{"formula": "amorphous-phase InGaZnO4", "case": "O atom (bonded to 1 In, 1 Ga and 1 Zn; 3.91 Å from the defect) at an O vacancy holding one H (charge -1; as H on metal; the missing O was bonded to 2 In and 1 Ga; nearest metals In at 1.9 Å, In at 2.5 Å, Ga at 3.1 Å, Ga at 3.7 Å and Ga at 3.8 Å)", "xc": "r²SCAN", "remark": "such values missed their lab check; a learned potential made the glass; it may ionize in a larger cell; metals trap two of the electrons, and in HSE06 such forms are almost never as stable as charge +1", "¹⁷O QCC (C_Q) [MHz]": 4.27, "EFG tensor asymmetry": 0.48}